α-quartz SiO2 in P3221, Al-S pair (Al_Si–S_O), charge +2, spin 1/2, about C1 symmetry by DD-PBE0 on HSE06 geometries -> total aluminum spin population 0.00 electrons, total oxygen spin population 0.25 electrons, total sulfur spin population 0.75 electrons, total silicon spin population 0.00 electrons
single Re adatom on 4H-SiC(0001), with one H on each top Si atom, including any reaction with the surface by rev-vdW-DF2 (remark: the same calculation in r2SCAN+rVV10 missed its lab check; it reacts with the surface, and a lower structure may well be missing) -> adsorption energy relative to the isolated gas-phase atom (positive = exothermic) 3.28 eV
Hf(NH3)F2* dissociation into HfF2* and NH3* on the Hf/N-terminated HfN(100) surface by harmonic transition-state theory on r²SCAN+rVV10//rev-vdW-DF2 (remark: the same calculation in rev-vdW-DF2 missed its lab check on barriers) -> log10 of the forward rate coefficient in s⁻¹ at 200 °C 2.2, log10 of the forward rate coefficient in s⁻¹ at 300 °C 4.1, log10 of the forward rate coefficient in s⁻¹ at 400 °C 5.4, common logarithm of the rate constant of the back reaction in s⁻¹ per site, at 300 °C and unit coverages 5.3
a single Nb adatom on bare RuAl(110) by transition-state theory on RPBE with rev-vdW-DF2's prefactor (remark: the same calculation in r2SCAN+rVV10 missed its lab check on barriers) -> hopping rate per path in the easiest direction at 25 °C 1.2e-10 s⁻¹, hopping rate per path in the easiest direction at 100 °C 4e-06 s⁻¹, hopping rate per path in the easiest direction at 250 °C 0.57 s⁻¹, hopping rate per path in the easiest direction at 400 °C 410 s⁻¹
amorphous indium gallium oxide with an atomic In:Ga ratio of 2:1, O atom (bonded to 1 In and 2 Ga; 2.86 Å from the defect) at an O vacancy (charge 0; the missing O was bonded to 2 In and 1 Ga; nearest metals In at 1.6 Å, Ga at 1.7 Å, In at 2.6 Å, In at 3.3 Å and In at 3.6 Å) by HSE06 on r²SCAN geometries (remark: such values missed their lab check; a learned potential made the glass) -> ¹⁷O quadrupole coupling C_Q (eQV_zz/h) 5.45 MHz
transformation of H2O plus GeF(OH)2(GeH3) into GeH4 plus GeF(OH)3 under aqueous conditions, undissociated molecules at 1 mol/L in pure water, no explicit solvent by ωB97M-V/C-PCM//B3LYP-D4 (remark: checked against only a few measurements) -> ΔG at 25 °C -10.3 kJ/mol
γ-InSe (R3m) with Zn on 2% of the In sites (3.4×10²⁰ cm⁻³), bulk layered crystal, periodic array of neutral dopants, site beside 3 Se and 1 In (in its layer's lower half, along z), at the undoped r2SCAN+rVV10 lattice, site symmetry 3m, no spin-orbit coupling by LAK on r²SCAN+rVV10 geometries (remark: the same calculation in HSE06 missed its lab check; another form is close in energy, and other methods may prefer it) -> blue shift of the absorption edge 0.398 eV, optical effective mass of holes m*_opt 0.519 m_0, ħω_p 0.950 eV
Ir(111) (clean), band of the rock of CH2 bonded to C and Zn (mixed with the rock of CH3 bonded to C; one mode per cell) at the reacting site after the step ZnEt2 → ZnEt* + Et*, 1.0 nm² cell by r²SCAN+rVV10 (remark: not checked against measurements; noisy force constants; the product may have lower forms) -> IR intensity per cell with the field normal to the surface 0.3 km/mol